Within r2SCAN+rVV10, trigonal In4Te4SeS [P3m1] (remark: or more) is found to have a hole effective mass in the heaviest direction of 50 m₀.